DFT results

With MACE-MPA-0 (machine-learned potential), we obtain for a neutral native Mg interstitial (Mg_i) in Mg2ZnO3 [Ama2] (24-atom cell, from the pure elements) a defect formation energy of -0.92 eV.